formula & symmetry & case & functional & remark & result \\
\hline
Ge2As2Te5 & P-3m1 & +3% biaxial strain in the (0001) plane & HSE06@PBE & doubtful: the step to a band edge, which was taken from another method's bands, may not hold here & computed energy band gap 0.3 eV \\
BaSrZrTiO6 & Pmm2 & (001) in-plane biaxial strain of +3% & rigid-ion Morse (force field) & doubtful & E_strain 24.73 meV atom⁻¹; mean in-plane normal stress in the tension-positive convention 9.075 GPa \\
hafnium zirconium tin selenide HfZrSn2Se8 & - & two-dimensional crystal & DFT-LDA & - & density of electronic states g(E) within roughly 0.2 eV on either side of the Fermi level 0.199 states/eV per atom \\
Sc2GaAlO6 & R3 & - & DFT-LDA & - & computed energy band gap 4.3 eV \\